Computed values

## InAs3 [R-3m]
r²SCAN results
perceptual lightness L*: 76
colour parameter a*: 2
CIE b*: 1
chroma C*: 2

## ZrTiZnAl [P4mm]
r²SCAN results
perceptual lightness L*: 77
colour parameter a*: 0.00
CIE b*: 4
chroma C*: 4

## Au1 Ba4 [Pm$\bar{3}$m]
r²SCAN results
perceptual lightness L*: 82
colour parameter a*: 4
CIE b*: 4
chroma C*: 5

## Cu1 Mg2 Pt5 [I4/mmm]
r²SCAN results
perceptual lightness L*: 82
colour parameter a*: -1
CIE b*: -1
chroma C*: 1

## Al1 Ni9 Si2 [P4/mmm]
r²SCAN results
perceptual lightness L*: 86
colour parameter a*: -1
CIE b*: 3
chroma C*: 3

## Ca3 Mg1 [P6$_3$/mmc]
r²SCAN results
perceptual lightness L*: 86
colour parameter a*: 2
CIE b*: 10
chroma C*: 10

## Au2 Ca8 Rh1 [C2/m]
r²SCAN results
perceptual lightness L*: 82
colour parameter a*: 0.00
CIE b*: 4
chroma C*: 4

## C1 Y2 [Fd$\bar{3}$m]
r²SCAN results
perceptual lightness L*: 70
colour parameter a*: -9
CIE b*: 15
chroma C*: 18